Calculated properties

Q: What does r2SCAN+D4 give for B3O6Sb [C2, #5]?
A: The calculated electronic band gap is 4.7 eV.